Calculated properties

| formula | symmetry | case | method | 50% quantile of the κ$_L$-weighted phonon frequency distribution [cm^-1] | 90% quantile of the κ$_L$-weighted phonon frequency distribution [cm^-1] |
|---|---|---|---|---|---|
| TiSnGeO$_6$ | P$\bar{3}$1c | at 600 K | r2SCAN | 79 | 239 |
| SrThP$_2$S$_8$ | P4$_2$/mbc | at 300 K | r2SCAN+rVV10 | 30 | 61 |
| Tb2S3 | Pnma | at 300 K | r2SCAN | 51 | 117 |
| LiBaBi | P6$_3$/mmc | at 600 K | r2SCAN+rVV10 | 44 | 68 |
| CoCr2SeS3 | Imm2 | at 300 K | r2SCAN | 55 | 107 |
| thiospinel CoRh$_2$S$_4$ | - | at 600 K | r2SCAN | 68 | 115 |
| double perovskite Ca$_2$CoTeO$_6$ | - | at 600 K | r2SCAN+U | 79 | 216 |
| Cs$_3$Ac$_3$ThSe$_8$ | R$\bar{3}$m | at 600 K | r2SCAN+rVV10 | 26 | 78 |